Computed values

Calculations on ScSbS3 in R3m, No. 160 with the RPA on parting layers (on PBEsol's orbitals, with r2SCAN+rVV10's spacing and relaxation) yield an exfoliation energy by the RPA of 20.3 meV/Å².
With r2SCAN+rVV10, we obtain for a neutral Se monovacancy (V_Se) in Rb2HgSe2 in Ibam, No. 72 a change of the net moment by a vacancy of 0.00 μB.
Calculations on Hf3Se in Cmcm, No. 63 with r2SCAN+rVV10 yield a magnetic moment of 0.00 μB per atom.
With HSE06 hybrid DFT, we obtain for ScAlCO in P63mc, No. 186 a formation energy of -1.85 eV per atom.
With band alignment in G0W0 (on r2SCAN's bands), we obtain for the (100) surface of pyrite-type MgTe2 in Pa-3 an ionisation energy by G0W0 of 6.12 eV, an electron affinity by G0W0 of 3.98 eV, a margin for making hydrogen at pH 7 by G0W0 of 0.05 eV, a margin for making oxygen at pH 7 by G0W0 of 0.86 eV and a limiting margin for splitting neutral water by G0W0 at the most stable face of 0.05 eV.
With HSE06 hybrid DFT, we obtain for gamma-eucryptite (LiAlSiO4) a computed least direct gap of 7.10 eV.
With r2SCAN+rVV10, we obtain for the (331) surface of Pd in Fm-3m a work function of 4.95 eV. In experiments on Pd (Fm-3m), the work function is 4.98 eV (mean value over faces).
Calculations on UGaGe2 in P4/mmm, No. 123 with r2SCAN meta-GGA yield a bulk modulus of 87 GPa.
With HSE06 hybrid DFT, we obtain for SrVO3Cl in Pnma, No. 62 a computed least direct gap of 3.62 eV, a density of 3.95 g/cm³ and an energy above competing phases of 10 meV/atom.
Calculations on AcAs in Fm-3m, No. 225 with HSE06 hybrid DFT yield a magnetic moment of 0.00 μB per atom.
With r2SCAN meta-GGA, we obtain for a (211)-oriented surface of YMgCo2Ni2 in Imm2, No. 44 a surface energy of 1.73 J/m².
With the study of adsorption in the RPA (on RPBE's orbitals and structures), we obtain for a (001)-oriented surface of Zr2CuGe2 in C2/m, No. 12 (sites: 2) an energy of CO on one atom less that at its best other site, in the RPA of -0.17 eV.
With r2SCAN meta-GGA, we obtain for Cu2B2Se3S in C2, No. 5 a density of 5.37 g/cm³, an energy above competing phases of 43 meV/atom and a cohesive energy of 4.08 eV/atom.
Calculations on the (111) surface of Y2CdIn in Fm-3m with r2SCAN meta-GGA yield a work function of 3.50 eV.
Calculations on BaLu2O4 in Pnma with G0W0@r2SCAN yield a computed band gap by G0W0 of 5.38 eV.
Calculations on ThSnN in P4/nmm with r2SCAN meta-GGA yield a volume of 23.2 Å³ per atom.